With PBEsol, we obtain for Cr$_{3}$Sn$_{2}$S$_{8}$ (space group C2/m) (on the lattice of Sn2Cr3Se8) an electronic density of states near the Fermi level (within about 0.4 eV) of 0.403 states/eV per atom, a spin polarization near the Fermi level of 34.45 % and a largest on-site spin moment of 2.627 Bohr magnetons.